LDA+U run on hafnium germanate (space group C2/c), substitutional vanadium on the Hf site, 1/4 substitution finished: calculated gap between the highest occupied and lowest unoccupied levels = 1.587 eV